Simulation summary

Task: estimate the DFT-r2SCAN result for lithium zirconium nitride in P-3m1, trigonal.
Answer: electron density of states mass 2.8 m_e, effective density of conduction states at 300 K 1.2e+20 per cm³, distance to the next conduction band 2.60 eV, hole mass 0.62 m_e, hole density of states mass 1.4 m_e and effective density of valence states at 300 K 4.2e+19 per cm³

Task: estimate the r2SCAN+rVV10 shifted to the HSE06 gap result for Bi<sub>3</sub>LaSr<sub>3</sub> in P2<sub>1</sub>3, cubic.
Answer: refractive index at long wavelengths 3.51, electronic permittivity 12.3, refractive index at 589 nm 4.13, onset of direct absorption at 1 per μm 1.14 eV, calculated onset above band gap 0.03 eV and onset of direct absorption at 10 per μm 1.58 eV

Task: estimate the r2SCAN+rVV10 result for C<sub>10</sub>H<sub>12</sub>CdN<sub>10</sub>O<sub>12</sub> in P-1, triclinic.
Answer: energy of formation -0.49 eV per atom

Task: estimate the r2SCAN+rVV10 result for C<sub>10</sub>H<sub>6</sub>Cl<sub>2</sub>N<sub>2</sub>S<sub>2</sub> in P-1, triclinic.
Answer: hole mass (at 2° from b) 3.2 m_e, hole mass (at 22° from a) 25 m_e and hole mass (at 19° from the normal to the ab plane) 40 m_e

Q: What does r2SCAN+U+rVV10 shifted to the HSE06 gap give for CrI<sub>6</sub>Mg<sub>2</sub> in C2/m, monoclinic?
A: The refractive index at long wavelengths is 2.04, the electronic permittivity is 4.17, the refractive index at 589 nm is 2.12, the birefringence at long wavelengths is 0.090, the birefringence at 589 nm is 0.118 and the onset of direct absorption at 1 per μm is 2.46 eV.

Q: What does DFT-r2SCAN give for barium chlorate in Fdd2, orthorhombic?
A: The electron density of states mass is 5.3 m_e, the effective density of conduction states at 300 K is 3e+20 per cm³, the distance to the next conduction band is 0.00 eV, the hole mass is 13 m_e, the hole density of states mass is 12 m_e and the effective density of valence states at 300 K is 1.1e+21 per cm³.

Task: estimate the DFT-r2SCAN result for Si<sub>4</sub>Ti<sub>3</sub>Zr<sub>2</sub> in P2<sub>1</sub>/c, monoclinic.
Answer: interband ε2 (0.5 eV) 58, interband ε2 (0.75 eV) 32, interband ε2 (1 eV) 25, interband ε2 (1.25 eV) 22, interband ε2 (1.5 eV) 21 and interband ε2 (2 eV) 19

Q: What does r2SCAN+U give for CoO<sub>8</sub>V<sub>3</sub> in P1, triclinic?
A: The distance to the next valence band of its spin is 1.06 eV.

Q: What does DFT-r2SCAN give for CrCuGa<sub>2</sub>Pt<sub>4</sub> in P4/mmm, tetragonal?
A: The net moment is 0.00 μB per atom.

Q: What does DFT-r2SCAN give for Sb<sub>2</sub>SnTi<sub>4</sub> in I-42d, tetragonal?
A: The electrons per atom (filled shells, Sb 5s) is 1.5, the band centre from the Fermi level (filled shells, Sb 5s) is -10.42 eV, the electrons per atom (filled shells, Sb 5p) is 3.8 and the band centre from the Fermi level (filled shells, Sb 5p) is -3.78 eV.

Q: What does DFT-r2SCAN give for InNiPt<sub>2</sub> in P4/mmm, tetragonal?
A: The mean interband ε2 from 800 to 2500 nm is 43.

Task: estimate the r2SCAN+U result for strontium manganate(VI) in P2<sub>1</sub>/c, monoclinic.
Answer: magnetisation 0.14 T